Calculated properties

formula	symmetry	system	method	result
Hf3SrS6	C2/m	-	r²SCAN+rVV10	lowest of the three principal plasma energies 1.10 eV; intermediate-to-maximum principal plasma frequency ratio 1; fraction of incident solar radiation absorbed by a flat surface 62 %; T_vis (daylight, 10 nm thick film) 91 %; plasmonic FOM (−Re ε/Im ε) at 633 nm 0.00; optical reflectance for 633 nm light 9 %
NbSc4Na3O6N2	R-3m	-	r²SCAN+rVV10	lowest of the three principal plasma energies 0.00 eV; intermediate-to-maximum principal plasma frequency ratio 1; fraction of incident solar radiation absorbed by a flat surface 64 %; T_vis (daylight, 10 nm thick film) 76 %; plasmonic FOM (−Re ε/Im ε) at 633 nm 0.00; optical reflectance for 633 nm light 11 %
CdAu6Y2	I4/mmm	wavelength: 633, thickness: 10	DFT-r2SCAN	lowest of the three principal plasma energies 5.01 eV; intermediate-to-maximum principal plasma frequency ratio 1; optical reflectance for 633 nm light 65 %; plasmonic FOM (−Re ε/Im ε) at 633 nm 0.65; L* colour parameter 82; a* 1
CeTiN2	Pnma	wavelength: 5000, thickness: 10	DFT-r2SCAN	lowest of the three principal plasma energies 1.86 eV; intermediate-to-maximum principal plasma frequency ratio 0.93; optical reflectance for 5000 nm light 76 %; plasmonic FOM (−Re ε/Im ε) at 5000 nm 0.15; L* colour parameter 64; a* 3
Sc4SrO6	Cmcm	-	DFT-r2SCAN	lowest of the three principal plasma energies 1.05 eV; intermediate-to-maximum principal plasma frequency ratio 0.95; fraction of incident solar radiation absorbed by a flat surface 53 %; T_vis (daylight, 10 nm thick film) 85 %; plasmonic FOM (−Re ε/Im ε) at 633 nm 0.59; optical reflectance for 633 nm light 53 %
NdCa4O5	I4/m	-	DFT-r2SCAN	lowest of the three principal plasma energies 3.37 eV; intermediate-to-maximum principal plasma frequency ratio 0.85; fraction of incident solar radiation absorbed by a flat surface 54 %; T_vis (daylight, 10 nm thick film) 96 %; plasmonic FOM (−Re ε/Im ε) at 633 nm 0.16; optical reflectance for 633 nm light 30 %
PbYMn2Te8	Pmma	wavelength: 633, thickness: 10	r²SCAN+rVV10	lowest of the three principal plasma energies 0.27 eV; intermediate-to-maximum principal plasma frequency ratio 0.96; optical reflectance for 633 nm light 39 %; plasmonic FOM (−Re ε/Im ε) at 633 nm 0.00; L* colour parameter 63; a* 7